* Cd1 Cl6 Rb1 Tl1 (space group P312): evGW@r2SCAN calculated minimum direct energy gap 5.776 eV
* H1 Na1 Se1 (space group I4mm): HSE calculated minimum direct energy gap 3.116 eV